Calculated properties

Co₂Fe₃ (space group I4/mmm, #139); phonons alone in PBEsol, with the spins held in order, at 300 K; electronic mean free path ℓ (300 K, phonon scattering only): 61.8 nm; phonon contribution to the electrical resistivity at 300 K: 2.44 μΩ·cm
CrAuTe₄ (space group P2/m, #10); phonons alone in PBEsol, with the spins held in order, at 300 K; electronic mean free path ℓ (300 K, phonon scattering only): 8.7 nm; phonon contribution to the electrical resistivity at 300 K: 101.68 μΩ·cm
Pt₅Fe₂ (space group C2/c, #15); phonons alone in PBEsol, with the spins held in order, at 300 K; electronic mean free path ℓ (300 K, phonon scattering only): 13.4 nm; phonon contribution to the electrical resistivity at 300 K: 22.15 μΩ·cm
AlFe₃Zr₂ (space group P6₃/mmc, #194); phonons alone in PBEsol, with the spins held in order, at 300 K; electronic mean free path ℓ (300 K, phonon scattering only): 2.7 nm; phonon contribution to the electrical resistivity at 300 K: 109.29 μΩ·cm